Computed values

| compound | system | method | zero-point vibrational energy correction to the barrier from the adsorbed state [eV] | ZPE correction to E_TS (referenced to separated reactants) [eV] | zero-point correction to the adsorption energy before reaction [eV] | reaction ZPE change, ΔZPE_rxn (separated products minus separated reactants) [eV] |
|---|---|---|---|---|---|---|
| α-cristobalite SiO2(101) with an F coverage of 4.9 nm⁻² | ligand transfer F* + BI3 → I* + BFI2, which hands I to a top Si atom (originally bonded to 3 O and 1 F), 1.63 nm² slab cell | r2SCAN+rVV10 | -0.02 | -0.02 | 0.01 | 0.00 |